low-density a-InGaZnO4 model with ρ = 5.53 g·cm⁻³, In atom (bonded to 6 O at 2.11 to 2.40 Å), quenched, defect-free, sample ID 4 by r2SCAN meta-GGA (remark: such values missed their lab check, which had only other elements; a learned potential made the glass) => indium-115 quadrupolar coupling C_Q 219 MHz, EFG tensor asymmetry 0.64